Simulation summary

WPd4 [I4/m] was studied in DFT-HSE06, where its volume per atom equals 15 Å^3/atom. rhombohedral Ge2MnSe4 [R-3m, No. 166] (at a pressure of 1 GPa) was studied in rVV10, where its volume per atom equals 23 Å^3/atom. ScCo2BSi [I4mm] was studied in r2SCAN+rVV10, where its volume per atom equals 12 Å^3/atom. trigonal C2Ge2TaV3 [P3m1, No. 156] was studied in DFT-r2SCAN, where its volume per atom equals 12 Å^3/atom. trigonal F6LiTlZr [P312, No. 149] (under biaxial strain of +3% in the (0001) plane) was studied in DFT-r2SCAN, where its volume per atom equals 18 Å^3/atom. Within PET-OMat-S (machine-learned potential), tetragonal Al4FeMn3 [P4/mmm, No. 123] (remark: doubtful: it relaxed to a cell whose proportions differ from the given one's by over 8%) is found to have a volume per atom of 13 Å^3/atom. Within DFT-r2SCAN, orthorhombic AlAs2Ga2N [Imm2, No. 44] is found to have a volume per atom of 18 Å^3/atom. Within DFT-r2SCAN, cubic Cu3NiP4Ru4 [P-43m, No. 215] is found to have a volume per atom of 13 Å^3/atom. monoclinic Ga2La2Se3Te [Pm, No. 6] was studied in DFT-HSE06, where its volume per atom equals 26 Å^3/atom. orthorhombic CaCo4Ge4Yb [Cmmm, No. 65] was studied in MACE-MPA-0 (machine-learned potential), where its volume per atom equals 16 Å^3/atom. Within PET-OMat-S (machine-learned potential), trigonal NbNi2TiZn2 [P-3m1, No. 164] (+2% uniaxial strain parallel to [1-100]) is found to have a volume per atom of 14 Å^3/atom. cubic AuPd7 [Fm-3m, No. 225] was studied in DFT-PBEsol, where its volume per atom equals 15 Å^3/atom. Within r2SCAN+rVV10, cubic CoCrFePb [F-43m, No. 216] is found to have a volume per atom of 14 Å^3/atom. SrMoF6 [I4/m] (-1% uniaxial strain along [110]) was studied in DFT-r2SCAN, where its volume per atom equals 20 Å^3/atom. Within DFT (LDA), PbSiS2Se2 [C2] (remark: doubtful: it relaxed to a cell whose proportions differ from the given one's by over 8%) is found to have a volume per atom of 25 Å^3/atom. tetragonal F4Fr5H [I4/m, No. 87] was studied in DFT-PBEsol, where its volume per atom equals 29 Å^3/atom.